DFT results

r2SCAN+rVV10 predicts that monoclinic AlGeAsO6 (Pc, No. 7) has a formation enthalpy of -2.08 eV per atom. r²SCAN predicts that trigonal KZr18C9Br18 (P-3m1, No. 164) has a volume of 23.9 Å^3/atom. r²SCAN predicts that RbNbTe2 (P63/mmc) has a net magnetic moment μ of 0.00 μB per atom. r²SCAN gives β-NaFeO2-type ZnGeN2 a formation enthalpy of -0.34 eV per atom.